DFT results

When BiSbP₂Te₆ [Cm] is calculated with OFR2 (remark: doubtful: it includes the strain energy of another functional's geometry), the energy relative to the composition-weighted average of SbPTe₃ and BiPTe₃ in their C2/m forms is 0.794 meV atom⁻¹.